Calculated properties

Calculations on the reaction Zn* + F* + Si(CH3)3(OCH3)(g) → Zn(OCH3)* + SiF(CH3)3(g) at a top Zn atom (originally bonded to 5 F) on (110) ZnF2 surface (1.65 nm² supercell) with RPBE//r²SCAN+rVV10 (remark: not checked against measurements) yield a reaction energy of the ligand's uptake of -0.33 eV.
With rev-vdW-DF2//r²SCAN+rVV10, we obtain for the reaction Al* + F* + SiBr4(g) → AlBr* + SiFBr3(g) at a top Al atom (originally bonded to 5 F) on α-AlF3(01-12), 5c site (1.92 nm² supercell) (remark: not checked against measurements; a state may be metastable) a reaction energy of the ligand's uptake of 0.54 eV.
Calculations on the reaction Mg* + F* + SiI4(g) → MgI* + SiFI3(g) at a top Mg atom (originally bonded to 5 F) on (110) MgF2 surface (1.58 nm² supercell) with RPBE//r²SCAN+rVV10 (remark: not checked against measurements) yield a reaction energy of the ligand's uptake of 0.35 eV.
Calculations on the reaction Zr(acac)* + F* + Sn(acac)2(g) → Zr(acac)2* + SnF(acac)(g) at the added Zr atom (originally bonded to 6 F) on β-ZrF4(100) with one added ZrF4 unit (1.54 nm² supercell) with ωB97M-V//r²SCAN+rVV10 (remark: not checked against measurements) yield a reaction energy of the ligand's uptake of -0.77 eV.
With ωB97M-V//r²SCAN+rVV10, we obtain for the reaction Hf* + F* + Ga(NMe2)3(g) → Hf(NMe2)* + GaF(NMe2)2(g) at a top Hf atom (originally bonded to 6 F) on amorphous HfF4 (a-HfF4) (1.39 nm² supercell) (remark: not checked against measurements; one site of one small amorphous model) a reaction energy of the ligand's uptake of 0.08 eV.
With RPBE//r²SCAN+rVV10, we obtain for the reaction Si* + F* + SiH4(g) → SiH* + SiH3F(g) at a top Si atom (originally bonded to 3 O and 1 F) on α-cristobalite SiO2(101) with 4.9 F atoms per nm² (1.63 nm² supercell) (remark: not checked against measurements) a reaction energy of the ligand's uptake of 0.19 eV.
Calculations on the reaction Co(Me2amd)* + Cl* + H(Me2amd)(g) → Co(Me2amd)2* + HCl(g) (Me2amd = N,N'-dimethylacetamidinate) at the added Co atom (originally bonded to 4 Cl) on CoCl2(10-14) with a single extra CoCl2 formula unit (1.49 nm² supercell) with RPBE//r²SCAN+rVV10 (remark: not checked against measurements; another spin state is close in energy; its electronic state is in doubt) yield a reaction energy of the ligand's uptake of 0.53 eV.
Calculations on the reaction Al* + CF3COOH(g) → Al(CF3COO)* + H* (on O) at a top Al atom (originally bonded to 3 O) on bare α-Al2O3(0001) (1.37 nm² cell) with HSE06-D3(BJ)//r²SCAN+rVV10 (remark: not checked against measurements) yield a reaction energy of the ligand's uptake of -2.50 eV.
With RPBE//r²SCAN+rVV10, we obtain for the reaction Sr* + F* + Hacnac(g) → Sr(acnac)* + HF(g) (acnac = 4-iminopent-2-en-2-olate) at a top Sr atom (originally bonded to 7 F) on (111) SrF2 surface (1.29 nm² supercell) (remark: not checked against measurements) a reaction energy of the ligand's uptake of 1.47 eV.
With rev-vdW-DF2//r²SCAN+rVV10, we obtain for the reaction Zn* + F* + Hacac(g) → Zn(acac)* + HF(g) at a top Zn atom (originally bonded to 4 F and 1 O) on fluorinated wurtzite ZnO(10-10) with 11.9 F/nm² (1.34 nm² supercell) (remark: not checked against measurements; the surface is metastable, as it has a lower form) a reaction energy of the ligand's uptake of -0.48 eV.
With HSE06-D3(BJ)//r²SCAN+rVV10, we obtain for the reaction In(C2H5)2* + F* + C2H6(g) → In(C2H5)3* + HF(g) at a top In atom (originally bonded to 6 F) on (01-12) InF3 surface (1.17 nm² supercell) (remark: not checked against measurements; a ligand is more a radical than an anion; a state may be metastable; electrons also move or pair; its electronic state is in doubt) a reaction energy of the ligand's uptake of 3.51 eV.
With ωB97M-V//r²SCAN+rVV10, we obtain for the reaction Sn* + F* + Si(CH3)3(OCH3)(g) → Sn(OCH3)* + SiF(CH3)3(g) at a top Sn atom (originally bonded to 6 F) on SnF4(001) (1.65 nm² cell) (remark: not checked against measurements) a reaction energy of the ligand's uptake of -0.48 eV.